Compound & Space group & Functional & Result \\
\hline
Zr$_3$C$_2$P & #194 & DFT-r2SCAN & unscreened plasma energy of free electrons 3.99 eV; least unscreened plasma energy over polarisations 1.81 eV; lowest plasmon 19.43 eV; sunlight absorbed by an opaque piece 51 %; daylight through a 10 nm film 23 %; width of hyperbolic range 0.54 eV \\
Ti5C4O & C2/m & DFT-r2SCAN & unscreened plasma energy of free electrons 4.64 eV; least unscreened plasma energy over polarisations 4.25 eV; lowest plasmon 12.07 eV; sunlight absorbed by an opaque piece 52 %; daylight through a 10 nm film 35 %; width of hyperbolic range 0.00 eV \\
Li8Sm7Ge10 & Cmmm & DFT-r2SCAN & unscreened plasma energy of free electrons 1.96 eV; least unscreened plasma energy over polarisations 1.18 eV; lowest plasmon 14.69 eV; sunlight absorbed by an opaque piece 53 %; daylight through a 10 nm film 25 %; width of hyperbolic range 0.00 eV \\
Ti$_4$GeC$_2$S & #187 & DFT-r2SCAN & unscreened plasma energy of free electrons 3.35 eV; least unscreened plasma energy over polarisations 2.76 eV; lowest plasmon 20.46 eV; sunlight absorbed by an opaque piece 46 %; daylight through a 10 nm film 28 %; width of hyperbolic range 0.00 eV \\
Sc3Pd12In & P4/mmm & DFT-r2SCAN & unscreened plasma energy of free electrons 4.01 eV; least unscreened plasma energy over polarisations 3.39 eV; lowest plasmon 8.96 eV; sunlight absorbed by an opaque piece 43 %; daylight through a 10 nm film 12 %; width of hyperbolic range 0.00 eV \\
Ca$_3$RhGa$_3$ intermetallic & #12 & DFT-r2SCAN & unscreened plasma energy of free electrons 2.83 eV; least unscreened plasma energy over polarisations 1.87 eV; lowest plasmon 12.50 eV; plasmonic quality −ε1/ε2 at 633 nm 0.32; sunlight absorbed by an opaque piece 42 %; daylight through a 10 nm film 32 % \\
Ta$_2$BS & #194 & DFT-r2SCAN & unscreened plasma energy of free electrons 5.24 eV; least unscreened plasma energy over polarisations 4.29 eV; lowest plasmon 22.40 eV; plasmonic quality −ε1/ε2 at 633 nm 0.20; sunlight absorbed by an opaque piece 43 %; daylight through a 10 nm film 36 % \\
Y6Ge3SeS2 & C2/m & DFT-r2SCAN & unscreened plasma energy of free electrons 2.22 eV; least unscreened plasma energy over polarisations 1.98 eV; lowest plasmon 15.91 eV; sunlight absorbed by an opaque piece 61 %; daylight through a 10 nm film 44 %; width of hyperbolic range 0.00 eV \\
Y$_3$Mg$_4$Ni$_4$ intermetallic & #71 & DFT-r2SCAN & unscreened plasma energy of free electrons 3.45 eV; least unscreened plasma energy over polarisations 2.73 eV; lowest plasmon 11.98 eV; plasmonic quality −ε1/ε2 at 633 nm 0.54; sunlight absorbed by an opaque piece 33 %; daylight through a 10 nm film 26 % \\
Sc8PtGa2 & C2/m & DFT-r2SCAN & unscreened plasma energy of free electrons 1.76 eV; least unscreened plasma energy over polarisations 1.60 eV; lowest plasmon 13.37 eV; plasmonic quality −ε1/ε2 at 633 nm 0.26; sunlight absorbed by an opaque piece 44 %; daylight through a 10 nm film 32 % \\
strontium platinum silver arsenide (Sr$_2$Pt$_4$AgAs$_3$) & #115 & DFT-r2SCAN & unscreened plasma energy of free electrons 4.26 eV; least unscreened plasma energy over polarisations 3.67 eV; lowest plasmon 13.45 eV; sunlight absorbed by an opaque piece 49 %; daylight through a 10 nm film 32 %; width of hyperbolic range 0.00 eV \\
Fe2Ga3 & P-3m1 & DFT-r2SCAN & unscreened plasma energy of free electrons 3.82 eV; least unscreened plasma energy over polarisations 3.48 eV; lowest plasmon 15.01 eV; sunlight absorbed by an opaque piece 47 %; daylight through a 10 nm film 25 %; width of hyperbolic range 0.00 eV \\
La2NiRh & P21/m & DFT-r2SCAN & unscreened plasma energy of free electrons 4.30 eV; least unscreened plasma energy over polarisations 3.48 eV; lowest plasmon 10.53 eV; sunlight absorbed by an opaque piece 42 %; daylight through a 10 nm film 20 %; width of hyperbolic range 0.00 eV \\
TaPd3Au2 & Cmmm & DFT-r2SCAN & unscreened plasma energy of free electrons 3.25 eV; least unscreened plasma energy over polarisations 2.40 eV; lowest plasmon 21.35 eV; sunlight absorbed by an opaque piece 41 %; daylight through a 10 nm film 17 %; width of hyperbolic range 0.00 eV \\
SrNiPdGa & R3m & DFT-r2SCAN & unscreened plasma energy of free electrons 5.32 eV; least unscreened plasma energy over polarisations 2.26 eV; lowest plasmon 10.85 eV; plasmonic quality −ε1/ε2 at 633 nm 0.49; sunlight absorbed by an opaque piece 38 %; daylight through a 10 nm film 39 % \\
actinium manganese scandium oxide (Ac$_2$MnScO$_6$) & #123 & r2SCAN+U & unscreened plasma energy of free electrons 2.05 eV; least unscreened plasma energy over polarisations 0.90 eV; lowest plasmon 1.22 eV; width of clear window above plasmon 0.00 eV; sunlight absorbed by an opaque piece 83 %; daylight through a 10 nm film 95 % \\
rock-salt LaO & #225 & DFT-r2SCAN & unscreened plasma energy of free electrons 6.67 eV; lowest plasmon 2.87 eV; interband onset 1.27 eV; width of clear window above plasmon 0.00 eV; plasmonic quality −ε1/ε2 at 633 nm 2.2; sunlight absorbed by an opaque piece 25 % \\
NiPd2Sb2 & Ibam & DFT-r2SCAN & unscreened plasma energy of free electrons 4.50 eV; least unscreened plasma energy over polarisations 4.06 eV; lowest plasmon 16.31 eV; plasmonic quality −ε1/ε2 at 633 nm 0.26; sunlight absorbed by an opaque piece 37 %; daylight through a 10 nm film 21 % \\
Hg$_2$Cd intermetallic & #139 & DFT-r2SCAN & unscreened plasma energy of free electrons 7.80 eV; least unscreened plasma energy over polarisations 7.36 eV; lowest plasmon 6.73 eV; plasmonic quality −ε1/ε2 at 633 nm 1.6; sunlight absorbed by an opaque piece 21 %; daylight through a 10 nm film 29 % \\
palladium iridium sulfide (Pd$_2$IrS$_2$) & #72 & DFT-r2SCAN & unscreened plasma energy of free electrons 3.18 eV; least unscreened plasma energy over polarisations 3.13 eV; lowest plasmon 20.59 eV; sunlight absorbed by an opaque piece 48 %; daylight through a 10 nm film 22 %; width of hyperbolic range 0.00 eV \\
Hf$_2$NiAu$_3$ intermetallic & #99 & DFT-r2SCAN & unscreened plasma energy of free electrons 3.47 eV; least unscreened plasma energy over polarisations 1.24 eV; lowest plasmon 11.76 eV; sunlight absorbed by an opaque piece 52 %; daylight through a 10 nm film 22 %; width of hyperbolic range 0.29 eV \\
Ba$_2$Ir$_2$ZnSn$_3$ intermetallic & #8 & DFT-r2SCAN & unscreened plasma energy of free electrons 2.96 eV; least unscreened plasma energy over polarisations 2.01 eV; lowest plasmon 11.81 eV; plasmonic quality −ε1/ε2 at 633 nm 0.10; sunlight absorbed by an opaque piece 48 %; daylight through a 10 nm film 40 % \\
lanthanum nickel germanide (La$_2$NiGe$_3$) & #191 & DFT-r2SCAN & unscreened plasma energy of free electrons 2.68 eV; least unscreened plasma energy over polarisations 2.61 eV; lowest plasmon 13.62 eV; sunlight absorbed by an opaque piece 50 %; daylight through a 10 nm film 25 %; width of hyperbolic range 0.00 eV \\
barium lanthanum nickel germanide (BaLaNi$_2$Ge$_4$) & #38 & DFT-r2SCAN & unscreened plasma energy of free electrons 4.15 eV; least unscreened plasma energy over polarisations 2.85 eV; lowest plasmon 12.62 eV; sunlight absorbed by an opaque piece 48 %; daylight through a 10 nm film 35 %; width of hyperbolic range 0.00 eV \\